## monoclinic HfO<sub>2</sub> (P2<sub>1</sub>/c), Cu in an interstitial position complexed with a Sc dopant on a Hf site, charge -1, spin 1/2, about C1 symmetry, nucleus: O with 4 Hf at 2.09 to 2.30 Å and 1 Cu at 2.27 Å, 2.27 Å from the atom with the most spin
DD-PBE0 on HSE06 geometries results
remark: this charge is never the stable one
Fermi contact hyperfine coupling a<sub>iso</sub> of ¹⁷O: -50.0 MHz
uniaxial hyperfine constant b of the oxygen-17 nucleus (A∥ = a + 2b): -10.3 MHz
eQV_zz/h at the ¹⁷O nucleus: 1.12 MHz
N↑ − N↓ in the atom's Voronoi cell: 0.076 electrons